Computed values

According to transition-state theory on rev-vdW-DF2//r2SCAN+rVV10, the reaction [C6H6N]* + HfCp(OMe)3 → OMe* + [C6H6N]Hf(C5H5)(OMe)2 (HfCp(OMe)3 = (cyclopentadienyl)trimethoxohafnium) at a full inhibitor layer of aniline (bound by aniline → C6H6N* + ½ H2; 5.4 per nm²) on clean copper (111) surface (1.48 nm² cell, gas at 10 Pa) (remark: not checked against measurements; a surface atom is drawn up, over an unknown barrier; no saddle was found; the products lie above the transition state; with estimated vibrations) has a decadic logarithm of the reaction probability per incident molecule at 250 °C of -17.3.